MACE-MPA-0 (machine-learned potential) run on ordered Mg0.375Zn0.625S0.5Se0.5 [Pm, No. 6], uniaxial strain ε = +1.5% along [010] finished: strain energy = 1.034 meV atom⁻¹, σ (uniaxial, tension positive) = 0.946 GPa
r²SCAN run on Ge3SSe5 [P3m1] (remark: doubtful: it includes the strain energy of another functional's geometry) finished: E_form = -0.16 eV per atom
DFT-LDA run on Ti2NbN3 [C2/m, No. 12] finished: DOS near EF (about ±0.4 eV) = 0.418 states/eV per atom, total energy minus that of the C2/m configuration in which 50% of pairs are unlike = -2.979 meV atom⁻¹
GGA-PBEsol run on Pb2ZrSnO6 [Amm2] finished: calculated density = 8.528 g cm⁻³, ⟨dNN⟩ = 2.134 Å
PET-MAD-S 1.6 (machine-learned potential) run on ordered Hf0.25Zr0.5Ti0.25Si [Pmm2, No. 25] finished: lowest Γ-point phonon frequency excluding acoustic modes (imaginary reported as negative) = -30.48 cm-1
GGA-PBE run on Ba2SnTiO6 [P4/mmm] finished: cell length a = 4.119 Å, length of lattice vector c = 8.197 Å, calculated density = 6.414 g cm⁻³, ⟨dNN⟩ = 2.192 Å
DFT-LDA run on B2 FeCo [Pm-3m, No. 221] (remark: doubtful) finished: avg. Fermi velocity vF = 3.083 10⁵ m/s
GGA-PBE run on IrNi2Au [Pmmm, No. 47] finished: longest Ir–neighbour distance in the first coordination sphere = 2.791 Å